Computed values

Formula & Space group & System & Functional & Near-Fermi-level density of states (DOS, window half-width ≈ 0.2 eV) [states/eV per atom] \\
\hline
Ga$_2$PdPtTi$_2$ & P-6m2 & at 4 GPa & HSE & 0.399 \\